Simulation summary

When SrHfP2O8 (C2/m) is calculated with hybrid DFT (HSE06), the computed widest gap near the Fermi level is 6.613 eV and the computed gap between filled and empty levels is 6.613 eV.

We ran DFT (PBEsol) on a neutral missing O atom (site 4 of 4) in CdZn₆O₇ (Imm2, no. 44) (periodic cell with 28 atoms) and found that its computed widest gap near the Fermi level is 0.789 eV and its computed gap between filled and empty levels is 0.789 eV.